{"compound": "gas-phase dissociative electron attachment e⁻ + mmp → CH3OCH2C(CH3)2⁻ (as loosely held pieces) + O", "system": "parent molecule: 1-methoxy-2-methyl-2-propoxyl radical", "method": "ωB97M-V//ωB97X-D3(BJ)", "remark": "not checked against measurements", "thermochemical threshold at 0 K [eV]": 2.92}
{"compound": "reaction CHCC* → CH* + C2* on Mo/Si-terminated tetragonal MoSi2(110)", "method": "RPBE//rev-vdW-DF2", "remark": "not checked against measurements", "energy of reaction with all species adsorbed separately [eV]": -0.87}